Crystal & Space group & Theory & Result \\
\hline
SnScAgSe$_3$ & No. 63 & DFT (r2SCAN) & elastic constant C$_{44}$ 12.6 GPa; elastic constant C$_{55}$ 21.0 GPa; elastic constant C$_{66}$ 21.0 GPa \\
ZnFeZr$_4$ & No. 124 & DFT (r2SCAN) & elastic constant C$_{11}$ 133 GPa; elastic constant C$_{12}$ 99.2 GPa; elastic constant C$_{13}$ 83.9 GPa; elastic constant C$_{33}$ 113 GPa; elastic constant C$_{44}$ 29.6 GPa; elastic constant C$_{66}$ 23.8 GPa \\
Ba$_4$N$_{12}$Te & No. 148 & DFT (r2SCAN) & elastic constant C$_{15}$ -2.3 GPa \\
InPt$_2$SrSb & No. 11 & DFT (r2SCAN) & elastic constant C$_{46}$ -7.5 GPa \\
Ti$_3$HfC$_2$ & No. 164 & DFT (r2SCAN) & elastic constant C$_{11}$ 345 GPa; elastic constant C$_{12}$ 63.3 GPa; elastic constant C$_{13}$ 51.1 GPa; elastic constant C$_{33}$ 269 GPa; elastic constant C$_{44}$ 15.4 GPa; elastic constant C$_{14}$ 34.6 GPa \\
Cs2AlF5 & Pmn21 & DFT (r2SCAN) & elastic constant C$_{11}$ 43.2 GPa; elastic constant C$_{12}$ 16.0 GPa; elastic constant C$_{13}$ 20.9 GPa; elastic constant C$_{22}$ 37.2 GPa; elastic constant C$_{23}$ 16.7 GPa; elastic constant C$_{33}$ 37.5 GPa \\
Ag$_2$IrY$_3$ & No. 164 & DFT (r2SCAN) & elastic constant C$_{11}$ 138 GPa; elastic constant C$_{12}$ 78.0 GPa; elastic constant C$_{13}$ 64.9 GPa; elastic constant C$_{33}$ 139 GPa; elastic constant C$_{44}$ 33.5 GPa; elastic constant C$_{14}$ 0.7 GPa \\
RePr$_3$O$_8$ & No. 14 & DFT (r2SCAN) & elastic constant C$_{44}$ 67.9 GPa; elastic constant C$_{55}$ 44.9 GPa; elastic constant C$_{66}$ 62.4 GPa; elastic constant C$_{15}$ 21.9 GPa; elastic constant C$_{25}$ 3.7 GPa; elastic constant C$_{35}$ -0.6 GPa \\
AlInRh$_2$ & No. 123 & DFT (r2SCAN) & elastic constant C$_{11}$ 321 GPa; elastic constant C$_{12}$ 94.0 GPa; elastic constant C$_{13}$ 158 GPa; elastic constant C$_{33}$ 242 GPa; elastic constant C$_{44}$ 98.7 GPa; elastic constant C$_{66}$ 83.4 GPa \\
YSc2RhAl3Si2 & Amm2 & DFT (r2SCAN) & elastic constant C$_{44}$ 72.6 GPa; elastic constant C$_{55}$ 106 GPa; elastic constant C$_{66}$ 105 GPa \\
AuP & No. 74 & DFT (r2SCAN) & elastic constant C$_{44}$ 54.7 GPa; elastic constant C$_{55}$ 10.6 GPa; elastic constant C$_{66}$ 21.1 GPa \\
Ag2NiGaF8 & P2/m & r²SCAN+U & elastic constant C$_{11}$ 46.5 GPa; elastic constant C$_{12}$ 28.1 GPa; elastic constant C$_{13}$ 37.3 GPa; elastic constant C$_{22}$ 126 GPa; elastic constant C$_{23}$ 29.6 GPa; elastic constant C$_{33}$ 50.3 GPa \\